DFT results

- orthorhombic Tl2MnCl3F [Immm]: r²SCAN+U+rVV10 computed least direct gap 2.89 eV, computed band gap with spin-orbit coupling 2.63 eV
- SrUO2(SeO3)2 [P-1]: r2SCAN energy above hull 0.0 meV/atom, cohesive energy 5.09 eV/atom, density 5.13 g/cm³, formation energy with spin-orbit coupling -2.174 eV/atom
- monoclinic Ba2Cu2USe5 [C2/m]: HSE06 computed least direct gap 1.52 eV
- monoclinic Rh2GaAl8 [C2/m]: r2SCAN shear modulus 63.5 GPa, Young's modulus 163 GPa, Poisson ratio 0.28, density 4.81 g/cm³, hydrostatic bulk modulus 122 GPa, universal anisotropy index 0.28
- Y4Bi3Se [Cmmm]: r²SCAN+rVV10 unscreened plasma energy of free electrons 3.42 eV, least unscreened plasma energy over polarisations 3.37 eV, lowest plasmon 15.17 eV, sunlight absorbed by an opaque piece 62 %, daylight through a 10 nm film 37 %, width of hyperbolic range 0.00 eV
- orthorhombic NaLi3Si6 [Pnma]: r2SCAN elastic constant (C11) 95.7 GPa, elastic constant (C12) 25.6 GPa, elastic constant (C13) 19.7 GPa, elastic constant (C22) 143 GPa, elastic constant (C23) 25.7 GPa, elastic constant (C33) 110 GPa
- monoclinic Ba3Al2P4 [C2/c]: r²SCAN+rVV10 bulk modulus 50 GPa
- rhombohedral Zr5S8 [R-3m]: r2SCAN mean Bader charge (Zr) 1.99 e, mean Bader charge (S) -1.25 e
- La2MnSnSe5 [Cmc21]: r²SCAN+rVV10 gap slope with pressure -66.8 meV/GPa, computed gap slope with log volume 3.86 eV, computed least direct gap slope with log volume 3.32 eV, log moment slope with log volume 0.14, hydrostatic bulk modulus 57.8 GPa
- monoclinic Gd2MnCrO6 [P21/c]: r²SCAN+U electrons per atom (filled shells, Gd 5d) 1.2, band centre from the valence band top (filled shells, Gd 5d) -4.14 eV, electrons per atom (filled shells, Gd 4f) 7.1, band centre from the valence band top (filled shells, Gd 4f) -3.70 eV, electrons per atom (filled shells, Cr 3d) 4.1, band centre from the valence band top (filled shells, Cr 3d) -2.69 eV
- rhombohedral Ga2ZrI6 [R-3]: r²SCAN+rVV10 mean electron effective mass 4.40 electron masses
- Pd2Cu9Au [P4/mmm]: r2SCAN reflectance (450 nm) 57 %, reflectance (550 nm) 64 %, reflectance (633 nm) 70 %, reflectance (650 nm) 71 %